{"formula": "intermetallic Mn3Co4Pb", "sg": "P4/mmm", "xc": "SevenNet-l3i5 (machine-learned potential)", "remark": "doubtful: it relaxed to a cell whose proportions differ from the given one's by over 8%; without LO-TO splitting", "highest optical phonon frequency at Γ [cm-1]": 270}
{"formula": "cesium tantalum selenide Cs3TaSe4", "sg": "I-42m", "xc": "PET-OMAD-S (machine-learned potential)", "remark": "without LO-TO splitting", "highest optical phonon frequency at Γ [cm-1]": 273}
{"formula": "C10H4Cl5NO2S", "sg": "P-1", "case": "-1% [001] uniaxial strain", "xc": "rVV10", "remark": "without LO-TO splitting", "highest optical phonon frequency at Γ [cm-1]": 3124}
{"formula": "WCu7", "sg": "I4/mmm", "xc": "EAM (force field)", "remark": "without LO-TO splitting", "highest optical phonon frequency at Γ [cm-1]": 236}
{"formula": "C2H6I5SeTa", "sg": "Cmc2_1", "xc": "rVV10", "remark": "without LO-TO splitting", "highest optical phonon frequency at Γ [cm-1]": 3083}
{"formula": "C32H30O8S2", "sg": "P-1", "case": "at p = 1 GPa", "xc": "r²SCAN+D3(BJ)", "remark": "without LO-TO splitting", "highest optical phonon frequency at Γ [cm-1]": 3227}
{"formula": "strontium magnesium oxide SrMgO4", "sg": "C2", "xc": "MACE-MPA-0 (machine-learned potential)", "remark": "without LO-TO splitting", "highest optical phonon frequency at Γ [cm-1]": 830}
{"formula": "ZrSiS4", "sg": "I4_1/a", "xc": "SevenNet-l3i5 (machine-learned potential)", "remark": "without LO-TO splitting", "highest optical phonon frequency at Γ [cm-1]": 476}
{"formula": "In6Se5S", "sg": "P3m1", "xc": "rev-vdW-DF2", "remark": "without LO-TO splitting", "highest optical phonon frequency at Γ [cm-1]": 252}
{"formula": "Si2HCl5", "sg": "P21/c", "xc": "PET-MAD-S 1.6+D3(BJ) (machine-learned potential)", "remark": "without LO-TO splitting", "highest optical phonon frequency at Γ [cm-1]": 2302}
{"formula": "Mg3Cd3Se2Te4", "sg": "P3m1", "xc": "MACE-MPA-0 (machine-learned potential)", "remark": "without LO-TO splitting", "highest optical phonon frequency at Γ [cm-1]": 280}
{"formula": "Ti3S4Te2", "sg": "C2/m", "xc": "rVV10", "remark": "without LO-TO splitting", "highest optical phonon frequency at Γ [cm-1]": 350}